DFT results

crystal  space group  case  method  remark  substitution energy [eV]
NbRh2Pd  P4/mmm  Zn substituting for Pd, 1 in 8  DFT-PBEsol  -  -0.07
CrFeIr2  Pmm2  W substituting for Cr, 1 in 8  DFT (LDA)  doubtful: it includes the strain energy of another functional's geometry  4.15
YAl$_3$C$_3$  P6$_3$/mmc, no. 194  cadmium substitutional on aluminum (3-fold site), 1 in 24  DFT (r2SCAN)  doubtful  4.33
GeS$_2$  Fdd2, no. 43  tellurium substitutional on germanium (site 2 of 2), 1 in 12  DFT (r2SCAN)  -  2.26
Y$_3$Ag$_4$InS$_8$  C2/m, no. 12  copper substitutional on silver (site 1 of 3), 1 in 8  DFT-PBEsol  doubtful  0.08
cubic Laves phase LaAl$_2$  Fd$\bar{3}$m, no. 227  gallium substitutional on aluminum, 1 in 16  r2SCAN+D3(BJ)  -  -0.21
Li$_4$SrAs$_2$  R$\bar{3}$m, no. 166  silicon substitutional on arsenic, 1 in 14  DFT-PBEsol  -  2.57
W$_2$MoTe$_6$  P$\bar{6}$m2, no. 187  chromium substitutional on molybdenum, 1 in 4  vdW-DF-cx  doubtful: it includes the strain energy of another functional's geometry  0.76
CaHfGeO5  C2/c  Cl substituting for O (site 1 of 3), 1 in 20  SevenNet-0 (machine-learned potential)  -  3.21
tetragonal PbTiO$_3$  P4mm, no. 99  scandium substitutional on lead, 1 in 8  DFT-PBEsol  doubtful  -3.69
trigonal Ge$_4$Sb$_2$Te$_7$  -  chlorine substitutional on tellurium (site 4 of 4), 1 in 28  hybrid DFT (HSE06)  doubtful: it includes the strain energy of another functional's geometry  0.14
ordered Hf$_{0.5}$Zr$_{0.5}$V$_2$  F$\bar{4}$3m, no. 216  titanium substitutional on hafnium, 1 in 4  optB88-vdW  doubtful: it includes the strain energy of another functional's geometry  0.22